| compound | space group | method | density [g/cm³] | mean distance to the nearest neighbour [Å] | lattice constant a [Å] | lattice constant c [Å] | mean distance from the Hf site to its 6 nearest neighbours [Å] |
|---|---|---|---|---|---|---|---|
| Hf₃Se₂Te₆W | P3m1, #156 | rev-vdW-DF2 | 8.300 | 2.806 | 3.722 | 27.40 | 2.818 |